Simulation summary

When the Te_S× defect in Mg2STe [No. 122] (32-atom supercell) is calculated with DSH, the theoretical largest eigenvalue gap in the neighborhood of the Fermi level is 3.860 eV and the theoretical E_gap (HOMO-LUMO) is 3.860 eV.
When the (110) surface plane of ZrPtPdIn [No. 216] (t_film = 9.3 Å) is calculated with PET-OMAD-S (machine-learned potential), the surface energy per unit area is 1.30 J/m².
We ran optB88-vdW on LaYInGa [No. 216] and found that its theoretical band gap is 0.00 eV.
We ran HSE06 hybrid DFT on the (100) surface plane of CrGeO4 [No. 109] (t_film = 9.3 Å) and found that its VBM depth below vacuum is 7.35 eV.
We ran r2SCAN meta-GGA on Cu substituting for Au in Mg3Au [P63cm] (1 in 6) and found that its substitution energy E_sub is 1.58 eV.
We ran r2SCAN+D3(BJ)-ATM on the Si_Nb× defect in TiSiNbGe3 [No. 5] (36-atom host supercell, chemical potentials taken from the elemental phases) and found that its formation energy E_f is 4.46 eV.
When AgBSe2 [P-1] is calculated with rVV10 (remark: without LO-TO splitting), the highest optical phonon frequency at Γ is 807 cm-1.
We ran r2SCAN+rVV10 on the Fe_Cu defect in RhCuSe4 [No. 10] (1 out of 4) (remark: doubtful: it includes the strain energy of another functional's geometry) and found that its substitution energy E_sub is 0.06 eV.